oxygen vacancy in Mo(110)/a-Al2O3/Mo(110) stack, 1.1 Å from the electrode's outer plane at interface 1, at a site bonded to 1 Al + 3 Mo, 8.9×10¹³ per cm²
functional: GGA-PBEsol
remark: one site in one model; only its sign was checked against measurements
shift in electron barrier height (positive if the EWF increases): 0.06 eV

MIM capacitor stack with an amorphous SiO2 dielectric and Pt(111) electrodes, interface 1
functional: GGA-PBEsol
remark: one small model of the interface; the same calculation in HSE06 failed its lab check
E_CBM(oxide) − E_F: 3.14 eV